Simulation summary

Q: What does DD-r2SCANH give for orthorhombic NH4NO2 (space group Imm2)?
A: The E_g^dir − E_g (DD-r2SCANH) is 0.15 eV.

Task: estimate the r²SCAN result for tetragonal NaW2O6 (space group P4/mmm).
Answer: density 7.17 g/cm^3, ΔE vs. competing phases -1 meV/atom, energy of cohesion 6.12 eV/atom and electronic DOS g(E_F) 0.15 per eV per atom

Task: estimate the r2SCAN+rVV10 result for monoclinic CsPtI5 (space group C2/m).
Answer: net magnetization 0.00 μB/atom

Task: estimate the Boltzmann equation in r2SCAN result for SrCuAs (space group P63/mmc) (temperature: 300).
Answer: orientationally averaged κ_lat at 300 K from r2SCAN 5.42 W/m-K